Computed values

r2SCAN predicts that CuPt4Co3 [No. 123] has a density of states at the Fermi energy including spin-orbit interaction of 0.65 per eV per atom and an atomisation energy per atom including spin-orbit effects of 4.94 eV per atom. r2SCAN predicts that AuCo2V2 [No. 127] has a density of states at the Fermi energy including spin-orbit interaction of 0.81 per eV per atom.